| formula | symmetry | system | method | remark | result |
|---|---|---|---|---|---|
| cubic Y2O3 | Ia-3 | interstitial H, in its lowest form at each charge | HSE | not checked against measurements | defect level E(+1/-1) − E_v, hydrostatic strain with ΔV/V₀ = -1.5% 3.497 eV; defect level E(+1/-1) − E_v, hydrostatic strain with ΔV/V₀ = +1.5% 3.484 eV; (+1/-1) transition level above the valence band maximum under -2% biaxial (001) in-plane strain, for the lowest-energy orientation 3.523 eV; (+1/-1) transition level above the valence band maximum under +2% biaxial (001) in-plane strain, for the lowest-energy orientation 3.457 eV; CTL (+1/-1) from the valence band edge at -1% strain, [110] uniaxial loading, most favourable orientation 3.497 eV; CTL (+1/-1) from the valence band edge at +1% strain, [110] uniaxial loading, most favourable orientation 3.487 eV |
| diamond cubic Si | Fd-3m | germanium–vacancy pair (V_Si–Ge_Si), minimum-energy configuration at every charge state | HSE | the spin is unsure | defect level E(+1/0) − E_v, hydrostatic strain with ΔV/V₀ = -1.5% 0.035 eV; defect level E(+1/0) − E_v, hydrostatic strain with ΔV/V₀ = +1.5% 0.270 eV; (+1/0) transition level above the valence band maximum under +2% biaxial (001) in-plane strain, for the lowest-energy orientation 0.041 eV; CTL (+1/0) from the valence band edge at -1% strain, [110] uniaxial loading, most favourable orientation 0.010 eV |
| β-Ga2O3 | - | gallium interstitial (Ga_i), minimum-energy configuration at every charge state | HSE | not checked against measurements | defect level E(+3/+1) − E_v, hydrostatic strain with ΔV/V₀ = -1.5% 3.591 eV; defect level E(+3/+1) − E_v, hydrostatic strain with ΔV/V₀ = +1.5% 3.546 eV; thermodynamic transition level ε(+3/+1) relative to the valence band maximum under +2% biaxial strain in the (001) plane 3.400 eV; ε(+3/+1) − E_VBM under [100] uniaxial stress at -1% strain 3.584 eV; ε(+3/+1) − E_VBM under [100] uniaxial stress at +1% strain 3.551 eV |
| monoclinic HfO2 | - | nitrogen–fluorine defect pair (N_O–F_O), minimum-energy configuration at every charge state | HSE | the supercell may bias an open shell's anisotropy; unreliable, as a carrier is only weakly bound; not checked against measurements | defect level E(0/-1) − E_v, hydrostatic strain with ΔV/V₀ = -1.5% 5.714 eV; defect level E(0/-1) − E_v, hydrostatic strain with ΔV/V₀ = +1.5% 5.627 eV; thermodynamic transition level ε(0/-1) relative to the valence band maximum under -2% biaxial strain in the (001) plane 5.771 eV; thermodynamic transition level ε(0/-1) relative to the valence band maximum under +2% biaxial strain in the (001) plane 5.575 eV; ε(0/-1) − E_VBM under [100] uniaxial stress at -1% strain 5.721 eV; ε(0/-1) − E_VBM under [100] uniaxial stress at +1% strain 5.602 eV |